Simulation summary

In-site W with added H close to the a-HfO$_{2}$/a-In$_{3}$GaZn$_{2}$O$_{8}$ interface (3.0 Å into the amorphous In3GaZn2O8 from interface 1) was studied in DFT-HSE06 (remark: one site in one model; the passivant doesn't stay bonded at the defect; not checked against measurements), where its binding energy (positive if bound) relative to a free H atom (charge +3 before and after) equals 2.56 eV, its binding energy (positive if bound) relative to a free H atom (Fermi level at the VBM of amorphous In3GaZn2O8) equals 4.82 eV, its binding energy (positive if bound) relative to a free H atom (Fermi level at mid-gap of amorphous In3GaZn2O8) equals 3.69 eV and its binding energy (positive if bound) relative to a free H atom (Fermi level at the CBM of amorphous In3GaZn2O8) equals 2.29 eV.

Within PBEsol on HSE06 geometries, the point defect Ir$_{Si}$ in low quartz (silica) (charge +2, spin 1/2, about C2 symmetry) is found to have a net spin on all the Ir atoms of 0.43 electrons, a net spin on all the O atoms of 0.56 electrons and a net spin on all the Si atoms of 0.01 electrons.

Within transition-state theory with Eckart tunneling on CCSD(T)//ωB97X-D3(BJ), the gas-phase oxidative addition CuCl + HI → CuHClI (remark: the same calculation in ωB97M-V missed its lab check on rates; needs a change of spin, so may be far slower; may be far slower at low pressure; a path in another spin may be far faster; its basis overbinds saddles with such heavy atoms, so the barrier is probably too low) is found to have a log10 of the rate constant in cm³ molecule⁻¹ s⁻¹ (100 °C, triplet path, high-pressure limit) of -43.9, a log10 of the rate constant in cm³ molecule⁻¹ s⁻¹ (200 °C, triplet path, high-pressure limit) of -37.0, a log10 of the rate constant in cm³ molecule⁻¹ s⁻¹ (300 °C, triplet path, high-pressure limit) of -32.4 and a log10 of the rate constant in cm³ molecule⁻¹ s⁻¹ (400 °C, triplet path, high-pressure limit) of -29.2.

The point defect C$_{i}$ in iridium monosilicide (IrSi) (space group Pnma) (most stable site, C next to 3 Ir and 2 Si) was studied in DFT-r2SCAN, where its shortest C-Ir distance equals 1.94 Å, its shortest C-Si distance equals 1.95 Å and its distance of C from the nearest ideal Si site equals 1.61 Å.

Within r²SCAN+rVV10, one CH4 molecule in hydrogenated amorphous silicon carbonitride (a-SiCN:H, 39 at.% H, Si$_{36}$N$_{22}$C$_{28}$H$_{54}$ cell) (at one cell's bottleneck, centred 1.97 Å from the nearest atom of the undisturbed glass, closest contact H to H 1.91 Å) (remark: not checked against measurements; the glass is a bond-switching model; one of the path's saddles is unconfirmed, so the barrier may be too low) is found to have a barrier to permeation (highest point of the easiest path through the glass, relative to the free gas) of 0.66 eV, a barrier to diffusion (highest point of the easiest path through the glass, relative to the lowest site) of 0.87 eV and a zero-point correction to the barrier to permeation of 0.11 eV.

MoCl5 adsorbed on a full inhibitor layer of trimethoxy(propyl)silane (bound by Si(nPr)(OMe)3 → SiC5H13O2* + CH2O* + ½ H2; 2.0 per nm²), less one molecule per cell, on bare W(110) (1.48 nm² cell, gas at 10 Pa) was studied in transition-state theory on r²SCAN+rVV10 (remark: not checked against measurements; the reference layer relaxed to a lower form; with estimated vibrations), where its log10 of the equilibrium fractional coverage by the intact molecule, ignoring reactions (400 °C) equals 0.0.

The point defect Br$_{Ge}$ in germanium (Ge) was studied in G0W0 from r²SCAN + r²SCAN relaxation energies (remark: an unsure finite-size correction; spin-orbit coupling matters here, and is left out; a charge may not be stable; not converged with the cell's size; not checked against measurements), where its transition level above valence band (+2/+1) equals 0.14 eV.

the gas-phase dissociative electron attachment e⁻ + Ru(C4H6)(CO) → Ru(C4H6)⁻ + CO (ligand: butadiene) was studied in PBE0-D3(BJ)//ωB97X-D3(BJ) (remark: not checked against measurements), where its thermochemical threshold energy at 0 K equals 2.05 eV.